Calculated properties

DFT-r2SCAN gives brannerite-type ZnV2O6 (uniaxial strain ε = +1% along [001]) an electron band mass of 1.75 m_0.

DFT-HSE06 gives CaCdPH [P63mc] (-2% equibiaxial strain in (0001)) an electron band mass of 0.44 m_0.

DFT-PBEsol predicts that Al7PAs6 [R3m] (+2% biaxial strain in the (0001) plane) has an electron band mass of 0.33 m_0.

DFT-PBEsol predicts that Ti3Pt2NiSi3 [Cm] (remark: doubtful) has an electron band mass of 0.53 m_0.

HSE06+D3 gives γ-N (under an applied pressure of 4 GPa) an electron band mass of 0.87 m_0.

LAK gives KSrP [P4/nmm] an electron band mass of 0.32 m_0.

GLLB-SC gives CdBH5 [C2/c] (under biaxial strain of -1.5% in the (001) plane, other dimensions fixed) an electron band mass of 0.65 m_0.

DFT-r2SCAN predicts that BiNbO4 [Cmc21] (uniaxial strain ε = -1% along [100]) has an electron band mass of 0.93 m_0.

PBEsol+D3(BJ) gives B2PN [I-42d] an electron band mass of 0.33 m_0.

AM05 gives In3Al2P3As2 [Cm] an electron band mass of 0.08 m_0.

DFT-r2SCAN gives Sr4PbO5 [I4] an electron band mass of 0.75 m_0.

DFT-PBEsol gives Cs3MoO3Cl3 [R3] (remark: doubtful) an electron band mass of 5.73 m_0.

DFT-PBEsol predicts that Y3GaO6 [Cmc21] (uniaxial strain ε = +0.8% along [100]) has an electron band mass of 0.46 m_0.

rev-vdW-DF2 gives HRhS2 [Pmn21] an electron band mass of 0.31 m_0.

r2SCAN+rVV10 predicts that cubic PbTiO3 [Pm-3m] (remark: doubtful) has an electron band mass of 0.71 m_0.

DFT-PBEsol gives Sc2S2Te [Immm] (under biaxial strain of +3% in the (001) plane, other dimensions fixed) an electron band mass of 0.63 m_0.